## TaS2Br2 in P-1
r2SCAN+rVV10 shifted to the HSE06 gap results
calculated absorption onset relative to the band gap: 0.22 eV
lowest photon energy with direct absorption coefficient α_dir ≥ 10 μm⁻¹: 4.00 eV
optical absorption coefficient for vertical transitions at a wavelength of 589 nm: 0.00 per μm
η_max of an ideal 0.5 μm thick solar cell (direct transitions only): 8.9 %